We ran r2SCAN on ZrTaGa (Fmmm) and found that its nearest neighbours (Ga–Ga) is 2.62 Å, its nearest neighbours (Ta–Ga) is 2.76 Å and its nearest neighbours (Zr–Zr) is 2.79 Å.

We ran r2SCAN on Mg₃Cu₅ (P4/mmm) and found that its nearest neighbours (Cu–Cu) is 2.48 Å and its nearest neighbours (Mg–Cu) is 2.70 Å.

We ran r2SCAN on RbK₂VO₄ (I-42m) and found that its nearest neighbours (V–O) is 1.72 Å, its nearest neighbours (K–O) is 2.59 Å and its nearest neighbours (Rb–O) is 3.05 Å.

When CsBePuSe₃ (P2₁/m) is calculated with r2SCAN+rVV10, the nearest neighbours (Be–Se) is 2.18 Å, the nearest neighbours (Pu–Se) is 2.88 Å and the nearest neighbours (Cs–Se) is 3.59 Å.

When Sc₃Ge₂ (P4/mbm) is calculated with r2SCAN, the nearest neighbours (Ge–Ge) is 2.60 Å and the nearest neighbours (Sc–Ge) is 2.78 Å.

We ran r2SCAN on KO₃ (I4/mcm) and found that its nearest neighbours (O–O) is 1.35 Å and its nearest neighbours (K–O) is 2.84 Å.

We ran r2SCAN+rVV10 on Li₂BaSnSe₄ (I-42m) and found that its nearest neighbours (Sn–Se) is 2.53 Å, its nearest neighbours (Li–Se) is 2.64 Å and its nearest neighbours (Ba–Se) is 3.31 Å.

When Cu6Zn2Si (C2/m) is calculated with r2SCAN, the nearest neighbours (Cu–Si) is 2.51 Å, the nearest neighbours (Cu–Cu) is 2.52 Å and the nearest neighbours (Cu–Zn) is 2.52 Å.

When BiSnF₅ (Cm) is calculated with r2SCAN, the nearest neighbours (Sn–F) is 2.17 Å and the nearest neighbours (Bi–F) is 2.21 Å.

When Ra₃RhO₆ (C2/m) is calculated with r2SCAN, the nearest neighbours (Rh–O) is 1.93 Å and the nearest neighbours (Ra–O) is 2.62 Å.

When Cs₂AsTe₃ (P2₁/c) is calculated with r2SCAN+rVV10, the nearest neighbours (As–As) is 2.43 Å, the nearest neighbours (As–Te) is 2.57 Å, the nearest neighbours (Te–Te) is 2.77 Å and the nearest neighbours (Cs–Te) is 3.79 Å.

When InNpSnCl₆ (P-31c) is calculated with r2SCAN+U, the nearest neighbours (Np–Cl) is 2.77 Å, the nearest neighbours (Sn–Cl) is 2.84 Å and the nearest neighbours (In–Cl) is 3.20 Å.

When SrPa(BO₃)₂ (R-3) is calculated with r2SCAN, the nearest neighbours (B–O) is 1.38 Å, the nearest neighbours (Pa–O) is 2.29 Å and the nearest neighbours (Sr–O) is 2.55 Å.

We ran r2SCAN on CuBSe₂ (Pna2₁) and found that its nearest neighbours (B–Se) is 2.06 Å and its nearest neighbours (Cu–Se) is 2.36 Å.

When Cs₂NaNiF₆ (C2/m) is calculated with r2SCAN+U, the nearest neighbours (Ni–F) is 1.79 Å, the nearest neighbours (Na–F) is 2.26 Å and the nearest neighbours (Cs–F) is 3.09 Å.

When HgPuV₂O₈ (C2/m) is calculated with r2SCAN, the nearest neighbours (V–O) is 1.68 Å, the nearest neighbours (Hg–O) is 2.01 Å and the nearest neighbours (Pu–O) is 2.22 Å.

We ran r2SCAN on Y2Pd3PtIn2 (P3m1) and found that its nearest neighbours (Pd–In) is 2.74 Å, its nearest neighbours (Pt–In) is 2.75 Å, its nearest neighbours (Y–Pd) is 2.99 Å and its nearest neighbours (Y–Pt) is 2.99 Å.

When C₁₀H₁₄MgN₄O₈ (P-1) is calculated with r2SCAN+rVV10, the nearest neighbours (O–H) is 0.97 Å, the nearest neighbours (C–H) is 1.08 Å, the nearest neighbours (C–O) is 1.25 Å, the nearest neighbours (N–N) is 1.32 Å, the nearest neighbours (C–N) is 1.33 Å and the nearest neighbours (Mg–O) is 2.04 Å.

When Ni3Cr2O8 (C2221) is calculated with r2SCAN+U, the nearest neighbours (Cr–O) is 1.68 Å and the nearest neighbours (Ni–O) is 2.00 Å.

When Ti10NiSnSb4 (I422) is calculated with r2SCAN, the nearest neighbours (Ni–Sn) is 2.61 Å, the nearest neighbours (Ti–Ti) is 2.61 Å, the nearest neighbours (Ti–Ni) is 2.74 Å and the nearest neighbours (Ti–Sb) is 2.75 Å.

We ran r2SCAN on Ag₂Zn₃Al₂ (C2/m) and found that its nearest neighbours (Zn–Zn) is 2.65 Å and its nearest neighbours (Ag–Al) is 2.67 Å.

When Ni₈In₂Se (P4/mmm) is calculated with r2SCAN, the nearest neighbours (Ni–Se) is 2.34 Å, the nearest neighbours (Ni–Ni) is 2.60 Å and the nearest neighbours (Ni–In) is 2.61 Å.

We ran r2SCAN on Ce₂Ni₃CuSi₄ (P-4m2) and found that its nearest neighbours (Ni–Si) is 2.32 Å, its nearest neighbours (Cu–Si) is 2.37 Å and its nearest neighbours (Ce–Si) is 3.07 Å.

We ran r2SCAN+rVV10 on Sr2Au2BiSb (P-6m2) and found that its nearest neighbours (Au–Bi) is 2.75 Å, its nearest neighbours (Au–Sb) is 2.75 Å and its nearest neighbours (Sr–Sb) is 3.48 Å.

When ScMn₃B₂ (P6/mmm) is calculated with r2SCAN, the nearest neighbours (Mn–B) is 2.11 Å and the nearest neighbours (Sc–B) is 2.96 Å.

When NbMnCoRu (F-43m) is calculated with r2SCAN, the nearest neighbours (Mn–Co) is 2.64 Å, the nearest neighbours (Mn–Ru) is 2.64 Å and the nearest neighbours (Nb–Co) is 2.64 Å.

We ran r2SCAN on SrMgCu₂ (R-3m) and found that its nearest neighbours (Mg–Cu) is 2.60 Å and its nearest neighbours (Sr–Cu) is 3.03 Å.

We ran r2SCAN on LiLaEuS₃ (C2/m) and found that its nearest neighbours (Li–S) is 2.50 Å, its nearest neighbours (La–S) is 2.83 Å and its nearest neighbours (Eu–S) is 3.00 Å.

We ran r2SCAN+U on CsW(PO4)2 (C2/m) and found that its nearest neighbours (P–O) is 1.48 Å, its nearest neighbours (W–O) is 1.95 Å and its nearest neighbours (Cs–O) is 3.13 Å.

When TaRe3Be8 (P3m1) is calculated with r2SCAN, the nearest neighbours (Be–Be) is 2.16 Å, the nearest neighbours (Re–Be) is 2.54 Å and the nearest neighbours (Ta–Be) is 2.59 Å.

When Nb6MoRh (I4/mmm) is calculated with r2SCAN, the nearest neighbours (Nb–Mo) is 2.79 Å, the nearest neighbours (Nb–Rh) is 2.79 Å and the nearest neighbours (Nb–Nb) is 2.82 Å.

We ran r2SCAN on Sr₅Mg₃ (P6₃/mcm) and found that its nearest neighbours (Sr–Mg) is 3.63 Å and its nearest neighbours (Sr–Sr) is 3.66 Å.